We ran r2SCAN-D4//ωB97X-D3(BJ) on dissociative electron attachment to gas-phase Mo(OH)3 producing Mo(OH)2⁻ and OH (remark: not checked against measurements) and found that its Eth (thermochemical, 0 K) is 3.88 eV. We ran ωB97M-V//ωB97X-D3(BJ) on gaseous IrMe(CO)2 (name: dicarbonyl(methyl)iridium) and found that its ground-state spin multiplicity (2S + 1) is 1. We ran r2SCAN meta-GGA on molybdenum diffusion via vacancies in niobium mononitride (P-6m2, hexagonal) (substitutional on the Nb site, paired with V_Nb) (remark: not checked against measurements) and found that its solute–vacancy binding energy (positive = attractive) is 0.09 eV. We ran PBEsol + transition-state theory with r2SCAN vibrations on interstitial Si in ScSi (Cmcm) (remark: the same calculation in r2SCAN missed its lab check on diffusion in compounds) and found that its log10 of the defect diffusion coefficient along the c axis in cm²/s at 300 °C is -15.0. We ran B3LYP-D4/C-PCM on the first transition state in the aqueous cleavage of the Si-H bond of Si(OSiH3)3-H (a cluster model of silicon's native oxide) by HF with HCl (3 further explicit waters, etchant at 1 mol/L, its parts already together, associative path; at this point: Si-F forms and 3 H transfers) and found that its Si(central)–H(leaving) bond length is 1.459 Å, its abs(ν_imag) is 216 cm⁻¹, its forming Si–F bond distance is 2.187 Å and its forming bond–leaving group bond angle is 78 degrees. We ran transition-state theory on PBE0-D3(BJ) on the gas-phase reaction Co(EtCp)2 + NH3 → Co(EtCp)(NH2) + EtCpH (remark: not checked against measurements; a ground state's spin is unsure; the products need a change of spin; the barrier from the reactants' complex may be much higher) and found that its log10(k′/s⁻¹), with k′ the pseudo-first-order rate constant at 100 Pa co-reactant and 200 °C is -11.4, its log10(k′/s⁻¹), with k′ the pseudo-first-order rate constant at 100 Pa co-reactant and 300 °C is -9.0 and its log10(k′/s⁻¹), with k′ the pseudo-first-order rate constant at 100 Pa co-reactant and 400 °C is -7.4. When a free-standing (001) film of 6 cation layers cut from polar orthorhombic (Pca21) ZrO2 (polar axis c, 1×2 cell, with 2 × (OH⁻ added on the positive face and H⁺ added on the negative face), doped with 1 Al for Zr and 1 interstitial H per 53 Å² cell, dopants in the outermost cation layer at the polarization's negative face) is calculated with one-shot HSE06 on r2SCAN+rVV10 orbitals and geometries (remark: the same calculation in r2SCAN+rVV10 missed its lab check), the energy of segregation from the centre of the film (negative if exothermic) is -1.435 eV per Al. When hydrolytic Si–Br scission in SiH3-Br by H3O⁺ under acidic aqueous conditions (plus 3 explicit H2O, etchant conc. 1 M, proceeding associatively) is calculated with LC-ωPBE-D3(BJ)/SMD//B3LYP-D4 (remark: this method missed its lab check; probably too high, as the hydronium must stay beside the bond), the ΔG of the reactant complex vs. separated reactants (25 °C) is 33.2 kJ/mol, the ΔGIM relative to the sum of the isolated reactants (adduct intermediate, T = 25 °C) is 47.2 kJ/mol, the Gibbs energy of the Si–Br cleavage/H-transfer transition state TS2 at 25 °C relative to the reactants at infinite separation is 55.8 kJ/mol and the Gibbs free energy of the product complex relative to the separated reactants at 25 °C is 40.9 kJ/mol. We ran CCSD(T)//ωB97X-D3(BJ) on the gas-phase ion-pair formation e⁻ + Zn(OiPr) → Zn⁺ + OiPr⁻ + e⁻ (remark: not checked against measurements) and found that its Eth (thermochemical, 0 K) is 8.99 eV. We ran transition-state theory on ωB97M(2)//PBE0-D3(BJ) on the gas-phase reaction MoCl6 + H2O → MoCl5(OH) + HCl (remark: not checked against measurements; the barrier from the reactants' complex may be much higher) and found that its log10(k′/s⁻¹), with k′ the pseudo-first-order rate constant at 100 Pa co-reactant and 200 °C is -5.0, its log10(k′/s⁻¹), with k′ the pseudo-first-order rate constant at 100 Pa co-reactant and 300 °C is -3.5 and its log10(k′/s⁻¹), with k′ the pseudo-first-order rate constant at 100 Pa co-reactant and 400 °C is -2.5. We ran r2SCAN+rVV10 on free-standing 1T-PtSe2 monolayer with Fe at the Pt site (remark: not checked against measurements) and found that its formation energy when neutral (from bcc Fe and fcc Pt) is 0.79 eV. We ran r2SCAN with half a core hole on an O atom (neighbours Ga at 1.82 Å (which has 4 O), Zn at 1.92 Å (4 O), Zn at 1.93 Å (4 O)) in amorphous 1:2:1 indium-gallium-zinc oxide (defect-free, quenched sample 2, rearranged to a lower-energy structure, broadened by 1 eV, energy axis aligned to the experimental ZnO peak) (remark: not checked against measurements; a learned potential made the glass) and found that its peak absorption cross section at the oxygen K edge (1st peak out of 4) is 1.15 Mb, its σ_abs at O K-edge peak 2 of 4 is 1.11 Mb, its photoabsorption cross-section σ at the 3rd of 4 O K-edge peaks is 0.62 Mb and its absolute height of the 4th of 4 oxygen K-edge XAS peaks is 0.57 Mb. We ran DFT-LDA on a 4-layer stack of InSe in AbbA BaaB AbbA BaaB stacking (anion positions in capital letters, lowest atomic plane first) (remark: not checked against measurements) and found that its E_VBM − E_vac (top side) is -5.595 eV and its conduction band minimum relative to the top vacuum level is -4.867 eV. When the dissociation of adsorbed CoH(PF3)3 into adsorbed Co(PF3)3 and H on the Co/Si-terminated CoSi(100) surface is calculated with harmonic transition-state theory on rev-vdW-DF2 (remark: this method missed its lab check on barriers), the log10(kf/s⁻¹) at 200 °C is 10.5, the log10(kf/s⁻¹) at 300 °C is 10.9, the log10(kf/s⁻¹) at 400 °C is 11.3 and the log10 of the reverse rate constant in s⁻¹ at 300 °C, per site at unit coverages is 11.1. We ran DFT (PBEsol) on polar Pca2₁ HfO2 with cation-site Y and anion-site F fractions of 12.5% and 6.25% respectively (fully relaxed, one Hf28Y4O60F4 SQS, uniform switching through the tetragonal P4_2/nmc structure) (remark: the same calculation in r2SCAN+rVV10 missed its lab check; real films switch at far lower fields) and found that its intrinsic coercive field from the maximum slope of the switching path, forward is 17.2 MV/cm and its theoretical intrinsic coercivity from the steepest slope of the polarization-reversal path, backward is 14.4 MV/cm. We ran rev-vdW-DF2 on ring opening of adsorbed cyclo[CCHCHCHCH] to CHCHCHCCH* on Ru(10-11) (remark: this method missed its lab check) and found that its ETS − EIS, with the adsorbed reactant as initial state is 0.46 eV. When h-BN-like AlN with 8.33% Er substitution on the cation sublattice, layers constrained to be planar (0 GPa, Al44Er4N48 quasirandom supercell, single configuration) is calculated with r2SCAN+rVV10 (remark: not checked against measurements), the relative energy (wurtzite phase = 0) is 213.8 meV per formula unit. When the reaction Hacac → acac* + H* (by O-H scission; Hacac = acetylacetone (enol)) on amorphous MoO3 with 4.1 OH per nm² (a model of molybdenum's native oxide) (1.46 nm² cell) is calculated with ωB97M-V//r2SCAN+rVV10 (remark: r2SCAN+rVV10 missed its lab check on barriers; a structure isn't fully relaxed; one patch of a glass that a learned potential made), the barrier height measured from the adsorbed state is 0.52 eV. We ran r2SCAN meta-GGA on the O-site Cl dopant in amorphous InGaZnO (In/Ga/Zn = 1/1/4) (O site originally coordinated by four Zn atoms at 1.94, 1.99, 2.01 and 2.02 Å) (remark: a learned potential made the glass; not checked against measurements; one site in one model; may include the glass's own relaxation; in a larger cell the conduction band may take its electrons) and found that its (+/-) transition level below the conduction band is -1.10 eV. When a layer of adsorbed OH on silicon-terminated TiSi2 (111) with the C54 structure (Strukturbericht) (surface cell area 1.36 nm²) is calculated with optB88-vdW//rev-vdW-DF2 (remark: not checked against measurements; the surface itself rearranges; at best metastable in rev-vdW-DF2; may be far too high, as forms that rebuild the surface were set aside), the E_f per adsorbate at 15.4 nm⁻² (average, referenced to H2O(g) and H2(g)) is -1.15 eV and the E_f per adsorbate at 17.6 nm⁻² (average, referenced to H2O(g) and H2(g)) is -1.07 eV. When the bond scission of adsorbed CHCHC(CHC)CHC that gives CCHC(CHC)CHC* and H* on cobalt (0001) is calculated with r2SCAN+rVV10//rev-vdW-DF2 (remark: not checked against measurements; its magnetic state may differ from rev-vdW-DF2's), the energy change of the surface reaction, each species adsorbed on its own is 0.19 eV. When Cl_O in a-InGaZnO4 (cooling rate 3 K/ps) (O site originally coordinated by Ga (1.84 Å) and two In (2.06, 2.12 Å), EF at the CBM, referenced to ½Cl2 and ½O2) is calculated with HSE06 hybrid DFT (remark: a learned potential made the glass; not checked against measurements; one site in one model; the ion has left its site, so it's more like an interstitial near a neutral vacancy; includes a lasting rearrangement of the glass), the E_form, charge state -1 is 3.74 eV. We ran transition-state theory on ωB97M(2)//ωB97M-V on the gas-phase reaction BiH2I → BiH + HI (remark: not checked against measurements; the products need a change of spin) and found that its log10 of the high-pressure-limit unimolecular rate constant k∞ in s⁻¹ at 200 °C is -1.7, its log10 of the high-pressure-limit unimolecular rate constant k∞ in s⁻¹ at 300 °C is 1.0 and its log10 of the high-pressure-limit unimolecular rate constant k∞ in s⁻¹ at 400 °C is 3.0. When Ir on Mo's site in free-standing monolayer 2H-MoS2 is calculated with dielectric-dependent range-separated hybrid r2SCAN, the most positive thermodynamically stable charge is 2 e and the stable charge state, min. is -1 e.